Task: estimate the PBEsol ΔSCF on r2SCAN geometries result for the Mg_In–Va_P complex in InP (charge +2, atom: In with 3 P at 2.49 to 2.50 Å, 3.1 Å from the defect) (remark: such values missed their lab check, which had only other elements; one k-point can split like atoms by about 0.3 eV).
Answer: core-level In 3d binding-energy shift (relative to the perfect crystal) 0.95 eV

Task: estimate the r2SCAN+rVV10 result for the reaction Ge2H6(g) + Cl* → GeH3* + GeH3Cl(g) (exchange with a surface group; the two bonds swap partners) at a surface Ge atom on Cl-terminated Ge(001)-(2×1) (2.56 nm² cell) (remark: not checked against measurements; a higher saddle may lie on the way; the saddle covers only a later part of the step; the saddle covers only part of the step).
Answer: reverse barrier (from the adsorbed products) 2.25 eV

Task: estimate the r2SCAN result for an O atom (bonded to 3 In and 1 Zn; 3.84 Å from the defect) at interstitial H (charge -1; as a hydroxyl; nearest metals In at 2.6 Å, In at 2.7 Å, In at 2.7 Å, In at 3.0 Å and In at 3.1 Å) in amorphous oxide of In and Zn in the atomic ratio 5:1 (remark: not checked against measurements; a learned potential made the glass; it may ionize in a larger cell; metals trap two of the electrons, and in HSE06 such forms are almost never as stable as charge +1; includes a lasting rearrangement of the glass; without the cell's charged background, about 0.2 eV higher per unit of positive charge; with the core hole its sign may differ).
Answer: initial-state O 1s binding-energy shift (relative to its element's mean in the defect-free film) 0.16 eV and initial-state O 1s binding-energy shift (relative to the same atom without the defect) 0.09 eV

Q: What does rev-vdW-DF2//r2SCAN+rVV10 give for Cl adsorbed on clean Si(111)-2×2 (adatom and rest-atom structure), 5.2 atoms/nm² (1.53 nm² cell) (remark: a rebuilt layer, which a real surface needn't reach; r2SCAN+rVV10 missed its lab check on level shifts)?
A: The shift of the vacuum level from the unmodified surface (against the potential deep in the slab) is 0.66 eV.

Q: What does r2SCAN give for diffusion of the Be_B-Va_B complex in c-BN (path: the lowest for long-range travel, charge -4) (remark: the pair may not be bound; not checked against measurements)?
A: The lowest principal value of the saddle's elastic dipole less the ground state's orientation average (positive if it expands the crystal) is -6.1 eV, the middle principal value of the saddle's elastic dipole less the ground state's orientation average (positive if it expands the crystal) is -1.6 eV and the highest principal value of the saddle's elastic dipole less the ground state's orientation average (positive if it expands the crystal) is 14.4 eV.

Q: What does LAK on r2SCAN geometries give for an O atom (bonded to 3 Ga; 3.08 Å from the defect) at an O vacancy (charge +2; the missing O was bonded to 1 In and 2 Ga; nearest metals In at 2.4 Å, Ga at 2.5 Å, Ga at 2.6 Å, Ga at 2.8 Å and Ga at 3.2 Å) in amorphous oxide of In and Ga in the atomic ratio 1:2 (remark: such values missed their lab check; a learned potential made the glass; includes a lasting rearrangement of the glass)?
A: The quadrupole coupling C_Q of ¹⁷O is 5.42 MHz.

Task: estimate the LAK on r2SCAN geometries result for an O atom (neighbours Ga at 1.82 Å (which has 4 O), In at 2.17 Å (6 O), Ga at 2.24 Å (5 O); 3.92 Å from the defect) at an O vacancy (charge +2; the missing O was bonded to 2 Ga and 1 Zn; nearest metals Ga at 2.2 Å, Zn at 2.5 Å, Ga at 2.9 Å, Ga at 3.0 Å and Ga at 3.2 Å) in amorphous In-Ga-Zn-O (In:Ga:Zn = 1:4:1) (remark: such values missed their lab check; a learned potential made the glass; includes a lasting rearrangement of the glass).
Answer: quadrupole coupling C_Q of ¹⁷O 4.35 MHz and field-gradient asymmetry η 0.28

Task: estimate the RPBE result for SiO2/GaN(1-100) interface with a nearby oxygen vacancy (0.7 Å into the amorphous SiO2 from interface 1, total charge 0, reaction: the O vacancy + H2 → 2 H on its cations) (remark: one path at one site in one model; an end point may not be fully relaxed; more than one step, with one saddle converged; not checked against measurements).
Answer: forward barrier 1.62 eV

Task: estimate the r2SCAN ΔSCF on r2SCAN+rVV10 geometries result for a C atom (bonded to H, 2 C and Ru, and to Mo of the surface; C-C 1.43 to 1.50 Å, C-Ru 2.25 Å, C-surface Mo 2.55 Å) of intact adsorbed (benzene)(1,3-cyclohexadiene)ruthenium on clean Mo(110) (coverage 0.89 per nm²) (remark: not checked against measurements; partly dissociated, with a bond stretched by over 18%).
Answer: core-level C 1s binding-energy shift (relative to C bonded to H, 2 C and Ru in gaseous Ru(C6H6)(chd), a mean over 6 such atoms, after adding the adsorbate-free surface's work function) -1.30 eV, initial-state part of the C 1s shift (relative to C bonded to H, 2 C and Ru in gaseous Ru(C6H6)(chd), a mean over 6 such atoms, after adding the adsorbate-free surface's work function) 1.05 eV and final-state (screening) part of the C 1s shift (relative to C bonded to H, 2 C and Ru in gaseous Ru(C6H6)(chd), a mean over 6 such atoms, after adding the adsorbate-free surface's work function) -2.35 eV

Task: estimate the HSE06-D3(BJ)//r2SCAN+rVV10 result for the etch step *GeCl + HCl(g) → *GeCl-Cl + H (on 1 O) (HCl splitting its H-Cl bond; once the site has reacted with 1 HCl) on GeO2(110) (rutile, P4_2/mnm, clean surface) (1.07 nm² cell) (remark: sensitive to the slab's thickness).
Answer: theoretical gap of the thin slab with its surface states (before the step) 3.54 eV, highest occupied level of the slab (before the step, relative to vacuum) -9.05 eV and lowest unoccupied level of the slab (before the step, relative to vacuum) -5.51 eV

Q: What does r2SCAN ΔSCF on r2SCAN+rVV10 geometries give for a Fe atom (in FeHO; bonded to O, and to 2 O of the surface) of the adsorbed product of the step O-Fe(C5H5)* + H2O → O-Fe(OH)* + CpH (earlier: FeCp2 binds at O-H and loses Cp as CpH) on α-cristobalite SiO2(101) surface with 4.9 single silanol groups per nm² (coverage 0.61 per nm²) (remark: not checked against measurements; the product may have lower forms; less sure, as electrons probably drifted into a level that the hole pulls down; about the mean of a spin-split line; functionals disagree widely; less sure for a transition metal in a compound)?
A: The core-level Fe 2p3/2 binding-energy shift (relative to Fe bonded to 10 C in gaseous FeCp2) is 2.45 eV and the final-state (screening) part of the Fe 2p3/2 shift (relative to Fe bonded to 10 C in gaseous FeCp2) is 1.02 eV.

Task: estimate the PBEsol (partly with r2SCAN force constants) + T-matrix and Boltzmann transport result for Mn_In in InAs (charge -1, 5 unpaired electrons, no free-carrier scattering, 1e20 defects/cm³) (remark: the same calculation in r2SCAN missed its lab check on dopants that give free carriers; leaves out scattering by the defect's spin or reorientation; the change in the bonds probably reaches beyond the atoms calculated; the host's gap nearly or wholly closes in this functional).
Answer: lattice thermal conductivity at 300 K (with only the defect's mass change) 18.1 W/(m K)

Q: What does HSE06 on r2SCAN geometries give for an H on metal at an O vacancy holding one H (charge -1; with two electrons trapped on metals) in low-density a-InGaZnO4 (ρ = 5.53 g/cm³) (remark: such values missed their lab check, which had only other elements; a learned potential made the glass; some sites may ionize in a larger cell; some sites aren't minima in HSE06; some sites include a lasting rearrangement of the glass; most sites are probably less stable than at charge +1)?
A: The size of the quadrupole coupling C_Q of ²H (mean over 29 sites) is 0.065 MHz, the size of the quadrupole coupling C_Q of ²H (lowest of 29 sites) is 0.024 MHz, the size of the quadrupole coupling C_Q of ²H (highest of 29 sites) is 0.093 MHz, the scatter (1σ) of the size of the quadrupole coupling C_Q of ²H (over 29 sites) is 0.018 MHz and the size of the quadrupole coupling C_Q of ²H (mean over the 6 sites where it's bonded to 1 Ga) is 0.074 MHz.

Task: estimate the rev-vdW-DF2 result for the band of the rock of CH3 bonded to N (the 2nd highest in wavenumber of 4 such; one mode per cell) at the reacting site after the step SiMe2(NMe2)2 → SiMe2(NMe2)* + NMe2* on clean α-Al2O3(0001) surface (1.4 nm² cell) (remark: not checked against measurements; other bonds also changed, which the equation doesn't show; the product may have lower forms).
Answer: infrared intensity (per cell, field normal to the surface) 1.6 km/mol

Q: What does RPBE ΔSCF on r2SCAN+rVV10 geometries give for a surface Co atom (bonded to 7 Si, and to I of the adsorbate; 0.5 Å below the adsorbate-free surface's top heavy atom) beside reacted HfI4 (split into HfI3 (on Co and Si) and I (on Co and Si)) on adsorbate-free (111) surface of CoSi2 with Si/Co/Si as its top three atomic layers (coverage 0.91 per nm²) (remark: its lab check passed, but had no case like this; other products may be lower)?
A: The core-level Co 2p3/2 binding-energy shift (relative to the substrate's own line) is -0.24 eV.

Q: What does r2SCAN give for polar orthorhombic (Pca21) ZrO2 with Sr on 6.25% of the cation sites and W on 6.25% of the cation sites (stress-free, one quasi-random Zr28Sr2W2O64 cell, uniform polarization reversal through the tetragonal structure) (remark: not checked against measurements; probably an upper bound)?
A: The switching barrier is 8.3 meV per formula unit.

Task: estimate the RPBE ΔSCF on r2SCAN+rVV10 geometries result for a C atom (bonded to 3 F and C; one of 2 alike) of intact adsorbed hexafluoroacetylacetone (enol) on Ru(0001)-(2×2) with 0.25 ML of O in hcp sites (coverage 0.99 per nm²) (remark: not checked against measurements).
Answer: core-level C 1s binding-energy shift (relative to C bonded to 3 F and C in gaseous Hhfac, a mean over 2 such atoms, after adding the adsorbate-free surface's work function) -2.48 eV

Task: estimate the HSE06 result for the Mg_Hf–N_O complex in m-HfO2 (charge 0, spin 1/2, on the O site with 3 Hf at a mean 2.08 Å, about C1 symmetry, nucleus: O with 3 Hf at 2.03 to 2.12 Å, 2.63 Å from the atom with the most spin).
Answer: isotropic ¹⁷O hyperfine coupling a -14.1 MHz, axial ¹⁷O hyperfine coupling b (A∥ = a + 2b) -6.27 MHz, quadrupole coupling eQVzz/h of ¹⁷O -0.70 MHz, field-gradient asymmetry η 0.76, net spin on the atom (in its Voronoi cell) 0.036 electrons and net s spin on the atom (in its PAW sphere) 0.002 electrons

Task: estimate the r2SCAN on HSE06 geometries result for the Hf_Ga–Mg_Ga complex in beta-Ga2O3 (charge +1, spin 1/2, on the Ga site with 6 O at a mean 2.00 Å and the Ga site with 6 O at a mean 2.00 Å, about C1 symmetry, nucleus: Ga with 6 O at 1.93 to 2.09 Å, 2.09 Å from the atom with the most spin).
Answer: quadrupole coupling eQVzz/h of ⁶⁹Ga 15.8 MHz and net spin on the atom (in its Voronoi cell) -0.006 electrons

Task: estimate the RPBE//rev-vdW-DF2 result for *CH2C(O)CHC(CH)O + *O → *CHC(O)CHC(CH)O + *OH on Ir(100) (remark: not checked against measurements).
Answer: reaction energy (each species adsorbed separately) -0.21 eV

Q: What does harmonic transition-state theory on r2SCAN+rVV10//rev-vdW-DF2 give for the reaction CH2NH* → CH2* + NH* on Al-terminated Ni2Al3(10-11) (remark: the same calculation in rev-vdW-DF2 missed its lab check on barriers)?
A: The log10 of the forward rate constant in s⁻¹ (200 °C) is -1.0, the log10 of the forward rate constant in s⁻¹ (300 °C) is 1.6, the log10 of the forward rate constant in s⁻¹ (400 °C) is 3.4, the log10 of the backward rate constant in s⁻¹ (300 °C, per site at unit coverages) is -7.4 and the log10 of the reaction probability per collision from the gas (300 °C) is 0.0.

Task: estimate the HSE06 result for La on Hf's site next to Y on Hf's site in HfZrO4 (space group Pc) (polar orthorhombic phase, Hf and Zr in alternate (001) planes, charge -1, spin 1/2, about C1 symmetry, nucleus: O with 1 Zr at 2.07 Å, 1 O at 2.13 Å, 1 Y at 2.22 Å and 1 La at 2.29 Å, with the most spin) (remark: this charge is never the stable one).
Answer: isotropic ¹⁷O hyperfine coupling a -58.4 MHz, axial ¹⁷O hyperfine coupling b (A∥ = a + 2b) -88.9 MHz, quadrupole coupling eQVzz/h of ¹⁷O -9.68 MHz, field-gradient asymmetry η 0.29, net spin on the atom (in its Voronoi cell) 0.546 electrons and net s spin on the atom (in its PAW sphere) 0.011 electrons

Task: estimate the RPBE on rescaled r2SCAN geometries result for B at a vacancy trap on the Ta sublattice of TaSi2 (space group P6_222) (B next to 4 Si, including the vacancy's formation, B taken from α-rhombohedral B, removed Ta referred to the pure element) (remark: not checked against measurements).
Answer: solution energy (without zero-point energy) 4.00 eV

Q: What does r2SCAN give for the recoil ejection of AlBr from the surface of initially bare Al(110), then modified (added Br: 1.1 per nm²) (kick along the outward normal to the group AlBr as a whole, which has 7 Al-Al bonds to the surface and whose Al lies 2.32 Å below the highest atom, 0.90 nm² cell at 0 K)?
A: The mean length of its Al-Al bonds to the surface (before the kick) is 2.83 Å, the Al-Br bond length within the group (before the kick) is 2.32 Å, the total Bader charge of the group (before the kick) is -0.15 e, the Bader charge of the kicked Al (before the kick) is 0.64 e and the mean Bader charge of the Al bonded to it (before the kick) is 0.05 e.

Q: What does LAK on r2SCAN geometries give for an O atom (bonded to 1 Ga and 2 Zn; 3.51 Å from the defect) at interstitial H (charge -1; as H on metal; nearest metals Ga at 1.6 Å, Zn at 2.5 Å, Zn at 3.0 Å, Zn at 3.1 Å and Zn at 3.2 Å) in amorphous oxide of Ga and Zn in the atomic ratio 2:1 (remark: such values missed their lab check; a learned potential made the glass; usually not the lowest form at this charge)?
A: The quadrupole coupling C_Q of ¹⁷O is 3.53 MHz.

Task: estimate the B3LYP-D4/C-PCM result for TS2 of Ga–P bond oxidation by HO2⁻(aq), Ga(OH)2(H2O)–PH2 model cluster of GaP (3 further explicit waters, etchant at 1 mol/L, multistep oxidation; at this point: Ga-P breaks and 2 H transfers).
Answer: Ga-P distance (bond to the leaving group) 2.645 Å and magnitude of the imaginary frequency 1159 cm-1

Task: estimate the r2SCAN with semicore states result for an O atom (bonded to 3 In and 1 Zn at 1.96 to 2.37 Å) in amorphous oxide of In and Zn in the atomic ratio 2:1 (defect-free, quenched sample 6) (remark: such values missed their lab check; a learned potential made the glass).
Answer: quadrupole coupling C_Q of ¹⁷O 4.03 MHz

Task: estimate the rev-vdW-DF2 result for an ordered monolayer of the thiol C11H24S (R-SH → RS* + ½ H2, R = undecyl) on clean Rh(111) (remark: not checked against measurements; a small difference, which magnifies errors).
Answer: reaction energy per added molecule (on going from 4.02 to 4.60 per nm², negative if favourable) -2.4 eV and reaction energy per added molecule (on going from 4.60 to 5.36 per nm², negative if favourable) -1.7 eV

Q: What does HSE06 give for interstitial manganese (Mn_i) diffusion in C-type Sc2O3 (path: the lowest for long-range travel, charge +3) (remark: a rival form or path lies close; the supercell may bias an open shell's anisotropy; not checked against measurements)?
A: The slope of the migration barrier with tensile biaxial strain in the (001) plane (minimum over orientations) is -238 meV/%, the slope of the migration barrier with tensile biaxial strain in the (001) plane (maximum over orientations) is 30 meV/%, the slope of the migration barrier with tensile strain under uniaxial stress along [110] (minimum over orientations) is -168 meV/% and the slope of the migration barrier with tensile strain under uniaxial stress along [110] (maximum over orientations) is 52 meV/%.

Task: estimate the RPBE//rev-vdW-DF2 result for the reaction WBr5(g) + 5/2 H2(g) → W(s) + 5 HBr(g) (remark: this method missed its lab check, putting depositions too far uphill).
Answer: electronic reaction energy 0.76 eV, reaction free energy with each gas at 1 bar (200 °C) -0.36 eV, reaction free energy with each gas at 1 bar (300 °C) -0.58 eV and reaction free energy with each gas at 1 bar (400 °C) -0.79 eV

Q: What does r2SCAN-D4/SMD//B3LYP-D4 with no outer waters give for the aqueous conversion of [WO(C2O4)(OH)(H2O)2] (distorted octahedral, doublet, ligand bound by 2 carboxyl O) to [WO(C2O4)(OH)(H2O)] (trigonal bipyramidal, doublet, ligand bound by 2 carboxyl O) (balanced by liquid water; ligand, in any protonation state: oxalate) (remark: not checked against measurements)?
A: The standard Gibbs energy change at 25 °C is 15.9 kJ/mol.

Task: estimate the PBEsol on rescaled r2SCAN geometries result for a freestanding 1.24 nm (111) film of TiSi2 (space group Fddd) (with a the shortest axis and c the longest, 20 atomic layers, both faces Si-terminated and cut 0.28 Å above the next Si layer, with 4.4 H atoms/nm² adsorbed in an ordered layer on the top face) (remark: this method missed its lab check on elements' work functions).
Answer: work function (mean of the top and bottom faces) 4.77 eV